First-principles data

## zinc-blende boron arsenide, Co-on-B substitution (Co_B), charge -1, 3 unpaired electrons, no free-carrier scattering, 1e20 defects/cm³
HSE06 (partly with r2SCAN force constants) + T-matrix and Boltzmann transport results
remark: the same calculation in r2SCAN missed its lab check on dopants that give free carriers; leaves out scattering by the defect's spin or reorientation; from a small supercell, whose images affect the defect strongly
loss of lattice thermal conductivity (LTC) at 300 K: 90 %
Δ(1/κ) at 300 K: 5.7 m K/kW

## bixbyite indium(III) oxide in Ia-3, complex formed by a Ti-on-In substitution and an In monovacancy (Ti_In–V_In), charge -1, spin 1/2, on the In site with 6 O at a mean 2.18 Å and the In site with 6 O at a mean 2.19 Å, about C1 symmetry, nucleus: O with 3 In at 2.11 to 2.12 Å, 3.04 Å from the atom with the most spin
r2SCAN on HSE06 geometries results
remark: this charge is never the stable one; in a test radical the isotropic part was over 25% off the all-electron value
¹⁷O isotropic hyperfine coupling constant: -16.6 MHz
uniaxial hyperfine constant b of the oxygen-17 nucleus (A∥ = a + 2b): -13.2 MHz